DFT results

Cs2TeO3 (P-3) by r²SCAN → density ρ 4.59 g cm⁻³, formation energy ΔEcp relative to the most competing phases -122 meV per atom, E_coh 3.64 eV atom⁻¹